First-principles data

formula, space group, case, functional, remark, result
CaMgC2N4(010), "C2/m, #12", 8.6 Å thick, DFT-PBEsol, -, E_surf 0.60 J/m2
Zr2CN, "R-3m, #166", -, DFT-PBE, -, density of states within about 0.4 eV of the Fermi energy 0.273 states/eV per atom
Hf2TaW2C5, "C2/m, #12", -, DFT-r2SCAN, -, density 14.20 g/cm3; mean distance to the closest neighbouring atom 2.193 Å; lattice parameter a 10.54 Å; b 3.157 Å; length of lattice vector c 7.817 Å; lattice parameter β (conventional cell) 119.7 deg
lithium hexafluorohafnate(11-20), "P-31m, #162", 5.0 Å thick, WC, -, E_vac − E_CBM 1.71 eV
dhcp metallic silver, -, "v_{Ag}^{0} (site 2 of 2), 36-atom supercell, referenced to the pure elements", DFT-PBEsol, doubtful, defect formation enthalpy ΔHf 1.05 eV
SnSi4C5, Imm2, -, DFT (LDA), doubtful: it includes the strain energy of another functional's geometry, enthalpy of formation 0.00 eV per atom
Nb2CoCuSn2(11-20), "P3m1, #156", 6.5 Å thick, DFT-PBE, -, work function 4.52 eV
InAl2P3(11-20), "P3m1, #156", 4.0 Å thick, DFT-PBE, -, calculated minimum direct band gap 2.239 eV